Calculated properties

According to a calculation of effective masses (r2SCAN on HSE06's structure, without spin-orbit coupling), TaGaSr2O6 in I4/m, tetragonal has a hole mass in the lightest direction of 1.15 mₑ, a hole mass in the heaviest direction of 2.71 mₑ, a holes' distance to the next band at their edge of 0.00 eV, an electrons' least distance to the next band, among the states near their edge of 0.00 eV and a holes' least distance to the next band, among the states near their edge of 0.00 eV.
At the a calculation of effective masses (r2SCAN on HSE06's structure, without spin-orbit coupling) level, Na3SbS4 in I-43m shows a hole mass in the lightest direction of 1.613 mₑ, a hole mass in the heaviest direction of 1.613 mₑ and a holes' distance to the next band at their edge of 0.00 eV.
At the a calculation of effective masses (r2SCAN on HSE06's structure, without spin-orbit coupling) level, Ba2HgWO6 in Fm-3m shows a hole mass in the lightest direction of 0.64 mₑ, a hole mass in the heaviest direction of 0.64 mₑ, a holes' distance to the next band at their edge of 0.00 eV, an electrons' least distance to the next band, among the states near their edge of 0.32 eV, a holes' least distance to the next band, among the states near their edge of 0.00 eV and a mean mass of the heavier carrier in r2SCAN of 0.64 mₑ.
At the a calculation of effective masses (r2SCAN on HSE06's structure, without spin-orbit coupling) level, fergusonite NbYO4 in C2/c, monoclinic shows a hole mass in the lightest direction of 1.30 mₑ, a hole mass in the heaviest direction of 6.14 mₑ, a holes' distance to the next band at their edge of 0.36 eV, an electrons' least distance to the next band, among the states near their edge of 0.00 eV, a holes' least distance to the next band, among the states near their edge of 0.15 eV and a distance from the electrons' edge to the other spin's of 0.00 eV.